Task: estimate the r2SCAN meta-GGA result for CuScTi2S6 in P1.
Answer: formation energy -1.49 eV/atom

Task: estimate the r2SCAN+U result for Fe2YO5 in P21/c, monoclinic (element: O).
Answer: surface oxygen vacancy formation energy 0.53 eV

Q: What does r2SCAN meta-GGA give for Y31Ca15NaGeO64 in R3m, rhombohedral?
A: The volume per atom is 15.7 Å^3/atom.

Q: What does r2SCAN+rVV10 give for Cd14SiTe16 in I-42m, tetragonal?
A: The formation energy is -0.43 eV/atom.